Calculated properties

[r2SCAN] S→Al substitution (S in place of Al) at the Σ3 (111)[1-10] symmetric tilt GB in CsCl-structure RhAl, areal solute density 1/0.61 nm⁻² (remark: not checked against measurements): segregation energy from a substitutional site in bulk RhAl (negative if bound) (most stable site) = -2.14 eV
[PBEsol] Al on the Rh site at the coincidence interface between RhAl(110) and O-terminated α-quartz SiO2(0001), one antisite atom per 1.25 nm², 10:6 coincidence of surface cells, 0° rotation, SiO2 strained by 0.9% and -1.1% (remark: not checked against measurements; an idealized interface, with no sites tried inside the SiO2; the partner has distorted): segregation energy from a substitutional site in bulk RhAl (negative if bound) (most stable site) = -5.56 eV